Simulation summary

Ca2BiAs (P4/mmm), Sn substituting for Bi, 1 in 8
functional: HSE
N(E) within ~0.4 eV of EF: 0.327 states/eV per atom